First-principles data

Task: estimate the r2SCAN shifted to the HSE06 gap result for Na3LiTcO5 (space group P-1).
Answer: refractive index at 589 nm (at 13° from a) 1.13, refractive index at 589 nm (at 35° from b) 2.41 and refractive index at 589 nm (at 33° from c) 2.71

Task: estimate the r2SCAN+U shifted to the HSE06 gap result for Ba8Fe8O21 (space group P1).
Answer: refractive index at 589 nm (at 39° from a) 2.38, refractive index at 589 nm (at 40° from c) 2.90 and refractive index at 589 nm (at 14° from b) 3.33

Q: What does r2SCAN shifted to the HSE06 gap give for La2GeO2S3 (space group Pnma)?
A: The refractive index at 589 nm (along a) is 2.42, the refractive index at 589 nm (along b) is 2.48 and the refractive index at 589 nm (along c) is 2.34.

Q: What does r2SCAN+rVV10 shifted to the HSE06 gap give for Li2CaCeCl8 (space group P-1)?
A: The refractive index at 589 nm (at 46° from b) is 1.77, the refractive index at 589 nm (at 24° from c) is 1.85 and the refractive index at 589 nm (at 33° from a) is 1.88.

Q: What does r2SCAN shifted to the HSE06 gap give for Zn4NiSe5 (space group P1)?
A: The refractive index at 589 nm (at 33° from c) is 2.74, the refractive index at 589 nm (at 21° from b) is 2.82 and the refractive index at 589 nm (at 33° from a) is 3.13.

Task: estimate the r2SCAN shifted to the HSE06 gap result for YCuSe2 (space group P3m1).
Answer: refractive index at 589 nm (across c) 3.15 and refractive index at 589 nm (along c) 3.13

Q: What does r2SCAN+U+rVV10 shifted to the HSE06 gap give for KLiFeCl4 (space group P2_1)?
A: The refractive index at 589 nm (along b) is 1.75, the refractive index at 589 nm (at 10° from c) is 1.75 and the refractive index at 589 nm (nearly perpendicular to the bc plane) is 1.78.

Task: estimate the r2SCAN shifted to the HSE06 gap result for Rb2ZrMo3O12 (space group C2/c).
Answer: refractive index at 589 nm (along c) 1.86, refractive index at 589 nm (along b) 1.90 and refractive index at 589 nm (perpendicular to the bc plane) 1.93

Q: What does r2SCAN shifted to the HSE06 gap give for Ag3(NO3)2(SCN) (space group P-1)?
A: The refractive index at 589 nm (at 4° from a) is 1.84, the refractive index at 589 nm (at 34° from b) is 1.94 and the refractive index at 589 nm (at 49° from c) is 2.22.

Q: What does r2SCAN+rVV10 shifted to the HSE06 gap give for β-KrF2 (space group P4_2/mnm)?
A: The refractive index at 589 nm (across c) is 1.91 and the refractive index at 589 nm (along c) is 1.38.

Task: estimate the r2SCAN+U shifted to the HSE06 gap result for Rb3CeAc2O6 (space group C2/m).
Answer: refractive index at 589 nm (perpendicular to the ab plane) 1.82, refractive index at 589 nm (along a) 1.89 and refractive index at 589 nm (along b) 1.89

Task: estimate the r2SCAN shifted to the HSE06 gap result for Cs2SiH6 (space group P-3m1).
Answer: refractive index at 589 nm (across c) 1.88 and refractive index at 589 nm (along c) 1.82

Task: estimate the r2SCAN+rVV10 shifted to the HSE06 gap result for KNaNbCl6 (space group P-31c).
Answer: refractive index at 589 nm (across c) 1.69 and refractive index at 589 nm (along c) 1.72

Q: What does r2SCAN+U shifted to the HSE06 gap give for KCrO2 (space group P6_3/mmc)?
A: The refractive index at 589 nm (across c) is 2.04 and the refractive index at 589 nm (along c) is 1.91.

Q: What does r2SCAN shifted to the HSE06 gap + spin-orbit coupling give for FrRb4I5 (space group R-3m)?
A: The refractive index at 589 nm (across c) is 1.74 and the refractive index at 589 nm (along c) is 1.75.

Q: What does r2SCAN+rVV10 shifted to the HSE06 gap give for fangite (Tl3AsS4)?
A: The refractive index at 589 nm (along a) is 2.96, the refractive index at 589 nm (along b) is 2.89 and the refractive index at 589 nm (along c) is 2.94.
When it is measured, the refractive index is 2.63 (single crystal, at 1150 nm, light polarisation listed as parallel, [001] acoustic wave) and the refractive index is 2.825 (at 633 nm, along c).

Q: What does r2SCAN+rVV10 shifted to the HSE06 gap give for C14H20ClIrN2S (space group P-1)?
A: The refractive index at 589 nm (at 20° from a) is 1.76, the refractive index at 589 nm (at 26° from b) is 1.95 and the refractive index at 589 nm (at 34° from c) is 2.13.

Task: estimate the r2SCAN+rVV10 shifted to the HSE06 gap result for Cs6H3IBr2 (space group C2/m).
Answer: refractive index at 589 nm (along b) 1.70, refractive index at 589 nm (at 47° from a) 1.71 and refractive index at 589 nm (at 33° from c) 1.72

Q: What does r2SCAN+rVV10 shifted to the HSE06 gap give for NaCuInCl6 (space group C2)?
A: The refractive index at 589 nm (at 42° from a) is 1.73, the refractive index at 589 nm (at 46° from c) is 1.85 and the refractive index at 589 nm (along b) is 1.88.

Q: What does r2SCAN shifted to the HSE06 gap give for PbIn2PuO8 (space group Cmmm)?
A: The refractive index at 589 nm (along a) is 2.51, the refractive index at 589 nm (along b) is 2.20 and the refractive index at 589 nm (along c) is 2.62.

Q: What does r2SCAN+rVV10 shifted to the HSE06 gap give for KSr2LaTe4 (space group P2/m)?
A: The refractive index at 589 nm (at 41° from c) is 2.65, the refractive index at 589 nm (along b) is 2.71 and the refractive index at 589 nm (at 22° from a) is 2.82.

Q: What does r2SCAN shifted to the HSE06 gap give for Li4CuWO6 (space group C2)?
A: The refractive index at 589 nm (at 34° from c) is 1.96, the refractive index at 589 nm (along b) is 2.01 and the refractive index at 589 nm (at 17° from a) is 2.14.

Task: estimate the r2SCAN+rVV10 shifted to the HSE06 gap result for La3ZnGaSe7 (space group P6_3).
Answer: refractive index at 589 nm (across c) 2.95 and refractive index at 589 nm (along c) 2.84

Task: estimate the r2SCAN+rVV10 shifted to the HSE06 gap result for C6H20FeN14O8 (space group P-1).
Answer: refractive index at 589 nm (at 4° from a) 1.46, refractive index at 589 nm (at 24° from b) 1.68 and refractive index at 589 nm (at 35° from c) 1.84

Task: estimate the r2SCAN shifted to the HSE06 gap result for Ba5Dy8Zn4O21 (space group I4/m).
Answer: refractive index at 589 nm (across c) 2.02 and refractive index at 589 nm (along c) 2.01

Q: What does r2SCAN shifted to the HSE06 gap give for K2Na3AuO4 (space group C2/m)?
A: The refractive index at 589 nm (at 27° from c) is 1.71, the refractive index at 589 nm (along b) is 1.95 and the refractive index at 589 nm (at 50° from a) is 1.99.

Q: What does r2SCAN+rVV10 shifted to the HSE06 gap give for UOBr3 (space group C2/m)?
A: The refractive index at 589 nm (nearly perpendicular to the ab plane) is 2.06, the refractive index at 589 nm (along b) is 2.18 and the refractive index at 589 nm (at 10° from a) is 2.37.

Q: What does r2SCAN+U shifted to the HSE06 gap give for Sr3CaMn2O8 (space group P4mm)?
A: The refractive index at 589 nm (across c) is 2.37 and the refractive index at 589 nm (along c) is 2.33.

Task: estimate the r2SCAN shifted to the HSE06 gap result for KBiP4O12 (space group P2_1/c).
Answer: refractive index at 589 nm (at 49° from c) 1.68, refractive index at 589 nm (along b) 1.70 and refractive index at 589 nm (at 12° from a) 1.70

Q: What does r2SCAN+rVV10 shifted to the HSE06 gap give for C10H16MnO9S (space group P2_1)?
A: The refractive index at 589 nm (at 45° from c) is 1.60, the refractive index at 589 nm (along b) is 1.74 and the refractive index at 589 nm (at 40° from a) is 1.76.

Q: What does r2SCAN shifted to the HSE06 gap give for TlSr2OsO6 (space group P1)?
A: The refractive index at 589 nm (at 42° from c) is 2.65, the refractive index at 589 nm (at 9° from a) is 3.09 and the refractive index at 589 nm (at 44° from b) is 3.14.

Task: estimate the r2SCAN+U shifted to the HSE06 gap result for Bi4Al7CrO18 (space group P2).
Answer: refractive index at 589 nm (along b) 1.99, refractive index at 589 nm (nearly perpendicular to the ab plane) 2.01 and refractive index at 589 nm (at 7° from a) 2.02